- SrFe2O4 (P2_1), element: Fe: PBEsol+U+V (U and V by linear response) largest atomic magnetic moment from PBEsol+U+V 3.57 μ_B
- Cs2MnO4 (Pnma), element: Mn: PBEsol+U+V (U and V by linear response) largest atomic magnetic moment from PBEsol+U+V 0.76 μ_B
- ZnCo2O4 (Fd-3m), element: Co: PBEsol+U+V (U and V by linear response) largest atomic magnetic moment from PBEsol+U+V 0.00 μ_B
- 3R-CuScO2, element: Cu: PBEsol+U+V (U and V by linear response) largest atomic magnetic moment from PBEsol+U+V 0.00 μ_B
- CuB2O4 (I-42d), element: Cu: PBEsol+U+V (U and V by linear response) largest atomic magnetic moment from PBEsol+U+V 0.74 μ_B